Simulation summary

rev-vdW-DF2 run on Y_Mo–V_Te complex in free-standing monolayer 2H-MoTe2 (remark: its spin or shape changed in this method; such values missed their lab check) finished: (+1/0) donor level above the valence band = -0.11 eV, (+1/0) donor level below the conduction band = 1.21 eV, absolute (+1/0) transition level (vacuum level = 0) = -5.19 eV, (0/−1) acceptor level above the valence band = 0.47 eV, (0/−1) acceptor level below the conduction band = 0.64 eV, absolute (0/-1) transition level (vacuum level = 0) = -4.61 eV
HISS run on m-HfO2, barium incorporated on the hafnium sublattice paired with tantalum incorporated on the hafnium sublattice, total magnetic moment 0 μB for q = -1 and 1 μB for q = -2 (remark: this method missed its lab check) finished: (−1/−2) double acceptor level above the valence band = 5.56 eV, (−1/−2) double acceptor level below the conduction band = 1.02 eV
DFT-HSE06 run on zinc-blende GaAs [F-43m], S on As's site next to interstitial H, net spin 0 μB at charge +2 and 1 μB at charge +1, in a metastable form at charge +1 (remark: one charge is never the lowest (negative U); the pair isn't bound at some charges) finished: (+2/+1) double donor level above the valence band = 0.93 eV, (+2/+1) double donor level below the conduction band = 0.42 eV
HISS run on Si2N2O [Cmc21], Bi on Si's site, net spin 1 μB at charge 0 and 0 μB at charge -1 (remark: this method missed its lab check) finished: (0/−1) acceptor level above the valence band = 2.96 eV, (0/−1) acceptor level below the conduction band = 4.47 eV
rev-vdW-DF2 run on Co on Zr's site in free-standing monolayer 1T-ZrSe2 (remark: depends on the cell's size; a carrier spreads over the cell; such values missed their lab check) finished: (0/−1) acceptor level above the valence band = 0.16 eV, (0/−1) acceptor level below the conduction band = 0.30 eV, absolute (0/-1) transition level (vacuum level = 0) = -5.61 eV
DFT-r2SCAN run on cubic diamond (C), aluminum-vacancy complex, total magnetic moment 1 μB for q = 0 and 2 μB for q = -1 (remark: this method missed its lab check) finished: (0/−1) acceptor level above the valence band = 1.01 eV, (0/−1) acceptor level below the conduction band = 3.35 eV
DD-r2SCAN run on C-type O3Sc2, magnesium incorporated on the scandium sublattice paired with zirconium incorporated on the scandium sublattice, charge-state-specific ground-state geometry (remark: the pair may not be bound; not checked against measurements) finished: (0/−2) transition level above the valence band = 6.05 eV, pressure coefficient of the (0/-2) transition level relative to the valence band maximum = 17 meV/GPa, shift per unit pressure of the (0/-2) trap depth measured from the conduction band edge, EC − ET = -9 meV/GPa
r2SCAN with HSE06 band edges run on Si, nickel substitutional (remark: less sure for a partly filled d or f shell; this method missed its lab check) finished: (+1/0) donor level above the valence band = 0.33 eV, (+1/0) donor level below the conduction band = 0.81 eV [observed: Si (Fd-3m): defect level above the valence band 0.17 eV (single crystal, for Ni, donor, substitutional, DLTS)]
DFT-r2SCAN run on ordered Hf0.5Zr0.5O2 [Pc, #7], scandium incorporated on the hafnium sublattice paired with tantalum incorporated on the hafnium sublattice, ordered alloy, lowest-energy configuration for each charge state (remark: not checked against measurements) finished: (0/−1) acceptor level above the valence band = 4.09 eV, pressure coefficient of the (0/-1) transition level relative to the valence band maximum = 15 meV/GPa, shift per unit pressure of the (0/-1) trap depth measured from the conduction band edge, EC − ET = -2 meV/GPa
G0W0 from r2SCAN + r2SCAN+rVV10 relaxation energies run on 1T-HfS2 [P-3m1], interstitial Pd (remark: a lower state may be missing; less sure for a partly filled d or f shell; a charge may not be stable; not converged with the cell's size; not checked against measurements) finished: (+1/0) donor level above the valence band = 0.71 eV
DFT-r2SCAN run on α-Al2O3 [R-3c], interstitial Cu, net spin 1 μB at charge 0 and 0 μB at charge -1, in a metastable form at charge 0 (remark: one charge is never the lowest (negative U); this method missed its lab check) finished: (0/−1) acceptor level above the valence band = 5.80 eV, (0/−1) acceptor level below the conduction band = 1.35 eV
DFT-HSE06 run on AlN, beryllium incorporated on the aluminum sublattice paired with lithium incorporated on the aluminum sublattice, charge-state-specific ground-state geometry (remark: the pair may not be bound; not checked against measurements) finished: (−1/−2) double acceptor level above the valence band = 1.59 eV, pressure coefficient of the (-1/-2) transition level relative to the valence band maximum = 2 meV/GPa, shift per unit pressure of the (-1/-2) trap depth measured from the conduction band edge, EC − ET = 41 meV/GPa
dielectric-dependent range-separated hybrid r2SCAN run on Ga on Mo's site in free-standing monolayer 2H-MoSe2 (remark: such values missed their lab check) finished: (−1/−2) double acceptor level above the valence band = 2.16 eV, (−1/−2) double acceptor level below the conduction band = 0.27 eV, absolute (-1/-2) transition level (vacuum level = 0) = -3.82 eV
DFT-r2SCAN run on 4H-SiC [P63mc], B on C's site next to Ga on Si's site, in its lowest form at each charge (remark: the pair may not be bound; not checked against measurements) finished: (−1/−2) double acceptor level above the valence band = 1.59 eV, pressure coefficient of the (-1/-2) transition level relative to the valence band maximum = 4 meV/GPa, shift per unit pressure of the (-1/-2) trap depth measured from the conduction band edge, EC − ET = -2 meV/GPa